Calculated properties

When the band of the Ge-N stretch of N bonded to two C and Ge (mixed with the motion of the slab's own bonds; the lower in wavenumber of 2 such; one mode per cell) at the reacting site after the step Ge-H* + Hf(NEtMe)4 → Ge-NEtMe* + HfH(NEtMe)3 on Ge(100)-(2×1), with one H on each dimer atom (1.3 nm² cell) is calculated with r2SCAN+rVV10 (remark: not checked against measurements; the product may have lower forms), the per-cell infrared absorption intensity for light polarized normal to the surface is 2.5 km/mol. We ran r2SCAN+rVV10 on ZrCp(NMe2)3 adsorbed on α-cristobalite SiO2(101) with 4.9 F per nm² (coverage 0.61 per nm², intact) (remark: not checked against measurements; at best metastable, as a reacted form is lower in r2SCAN+rVV10) and found that its E<sub>slab</sub>+ads − E<sub>slab</sub> − E<sub>ads</sub>,free is -0.65 eV.